Calculated properties

When a tellurium dopant on a carbon site in 4H-SiC (substitutional site 2a, coordination number 4 with Si ligands, mean bond length at the site 1.89 Å) is calculated with DD-RSH-CAM (remark: this charge state isn't settled), the nearest-neighbor Te-Si distance (charge state +2) is 2.34 Å, the tellurium displacement from the lattice site in the +2 charge state is 0.07 Å, the nearest-neighbor Te-Si distance (charge state 0) is 2.36 Å and the tellurium displacement from the lattice site in the 0 charge state is 0.05 Å.

When diffusion of Cu along the (11-24)[1-100] symmetric tilt GB in hcp Ru is calculated with RPBE (remark: the same calculation in r2SCAN missed its lab check), the Q along [1-100] (formation + migration) is 2.57 eV, the Q along [22-4-3] (formation + migration) is 2.31 eV, the activation energy difference relative to bulk diffusion, along the easiest direction is -2.13 eV and the difference between grain-boundary and bulk activation energies plus segregation energy (lowest-barrier direction) is -2.72 eV.

When the reaction FC6H4NH2 → C6H5FN* + H* (by C-H scission) on clean tungsten (110) surface (1.13 nm² surface unit cell, gas-phase pressure of 10 Pa) is calculated with transition-state theory on r2SCAN+rVV10 (remark: this method missed its lab check on sticking probabilities; assumes that the H is carried off; with estimated vibrations), the common logarithm of the net per-site reaction rate in s⁻¹ at 150 °C, competition from other reactions ignored is 3.8, the common logarithm of the net per-site reaction rate in s⁻¹ at 250 °C, competition from other reactions ignored is 4.3, the common logarithm of the net per-site reaction rate in s⁻¹ at 350 °C, competition from other reactions ignored is 4.3 and the common logarithm of the net per-site reaction rate in s⁻¹ at 450 °C, competition from other reactions ignored is 4.3.

When ferroelectric orthorhombic (Pca2_1) Hf$_{0.75}$Zr$_{0.25}$O$_{2}$ with 3.12% uncompensated oxygen vacancies (per O site) (fully relaxed Hf$_{24}$Zr$_{8}$O$_{62}$ supercell, one special quasi-random structure) is calculated with r2SCAN+rVV10, the Bader charge of Hf (average) is 2.69 e, the Bader charge of Zr (average) is 2.49 e and the Bader charge of O (average) is -1.36 e.

We ran HSE06 on r2SCAN+rVV10 geometries on a free-standing rock-salt (Fm-3m) MgO(210) slab with 9 cation layers (bare surfaces) (remark: not checked against measurements; the k-mesh can miss a band edge) and found that its IP (average of both sides) is 6.22 eV, its electron affinity referenced to the mean vacuum level of the two surfaces is 1.61 eV and its calculated bandgap (counting any surface states) is 4.61 eV.

When the insertion reaction SiF$_{4}$ + SiCl$_{2}$ → SiCl$_{2}$FSiF$_{3}$ in the gas phase is calculated with transition-state theory with Eckart tunneling on PW6B95-D3(BJ)//ωB97X-D3(BJ) (remark: the same calculation in ωB97M-V missed its lab check on rates; may be far slower at low pressure), the log₁₀[k$_{∞}$(100 °C)/(cm³ molec⁻¹ s⁻¹)] is -24.0, the log₁₀[k$_{∞}$(200 °C)/(cm³ molec⁻¹ s⁻¹)] is -21.9, the log₁₀[k$_{∞}$(300 °C)/(cm³ molec⁻¹ s⁻¹)] is -20.5 and the log₁₀[k$_{∞}$(400 °C)/(cm³ molec⁻¹ s⁻¹)] is -19.5.

When a layer of adsorbed CHC on the Si-terminated IrSi(011) slab (axes labelled so that b < a < c) (simulation cell of 1.57 nm² in the surface plane) is calculated with rev-vdW-DF2, the work function Φ at 0.6 nm⁻² is 4.80 eV, the mean Bader charge per adsorbate at 0.6 per nm² is -1.63 e, the work function Φ at 2.5 nm⁻² is 4.33 eV, the mean Bader charge per adsorbate at 2.5 per nm² is -1.69 e, the work function Φ at 10.2 nm⁻² is 3.65 eV and the mean Bader charge per adsorbate at 10.2 per nm² is -0.55 e.

When gaseous AuMe(C2Me2) (C2Me2: 2-butyne) is calculated with PBE0-D3(BJ), the molecular dipole is 4.03 D, the E(HOMO) is -6.54 eV, the calculated H-L gap is 6.05 eV, the vibrational zero-point energy is 318.5 kJ/mol, the standard absolute molar entropy, 298 K is 412 J/(mol K) and the harmonic IR peak position of the most intense band is 3033 cm⁻¹.

When a free-standing (001) film of 6 cation layers cut from polar orthorhombic (Pca21) Hf0.5Zr0.5O2 (polar axis c, Hf and Zr in alternate planes, with 1 × (F⁻ added on the positive face and O replaced by F on the negative face) per 26 Å² cell) is calculated with HSE06 on r2SCAN+rVV10 geometries (remark: not checked against measurements; rough, as the bare film leaves this phase), the reaction energy ΔE$_{r}$ of the bare film with HF, releasing H$_{2}$O, per pair of charges placed on the faces (negative if exothermic) is -1.378 eV.

When a Ga atom (neighbours O at 1.79, 1.81 and 1.83 Å; nearest metal Ga at 2.92 Å; 1.91 Å from the defect) at an O vacancy (charge +1; the missing O was bonded to 2 Ga and 1 Zn; nearest metals Ga at 1.8 Å, Ga at 1.9 Å, Zn at 2.2 Å, Zn at 3.6 Å and Zn at 3.7 Å) in amorphous 1:4:1 indium-gallium-zinc oxide is calculated with LAK on r2SCAN geometries (remark: a learned potential made the glass; this form is never the stable one in HSE06), the s-projected atomic spin population (PAW sphere) is 0.027 electrons, the spin-up minus spin-down p occupancy of the atom's PAW sphere is 0.049 electrons and the d spin density integrated over the atom's PAW sphere is 0.011 electrons.

We ran r2SCAN+rVV10 on a shorted metal-ferroelectric-metal structure of Pca2_1 Hf$_{0.5}$Zr$_{0.5}$O$_{2}$(111) with Ru(0001) as top and bottom electrodes (6 cation planes thick, ordered alloy, hcp Ru strained to fit the film, abrupt single-domain model, polarization counted from cubic fluorite, polarized from bottom to top, with one added O atom in the top electrode, one per 45 Å², neutral cell) (remark: not checked against measurements) and found that its formation energy of the added O (relative to O2 at 0 K, uncorrected) is 0.01 eV, its number of electrons donated by the defect to the bottom electrode's own atoms (Bader analysis) is 0.00, its defect-induced change in total Bader electron population of the top electrode's host atoms is -0.87, its Bader charge of the added O is -0.89 e and its depth of the added O past the electrode's first metal plane is 1.32 Å.

We ran ωB97M-V//PBE0-D3(BJ) on the gas-phase reaction SnH2Et2 → SnHEt2 + H and found that its BDE_298 is 317.7 kJ/mol, its ΔG$_{r}$ at 298 K and 1 bar is 281 kJ/mol, its ΔG$_{r}$ at 500 K and 1 bar is 256 kJ/mol and its ΔG$_{r}$ at 700 K and 1 bar is 230 kJ/mol.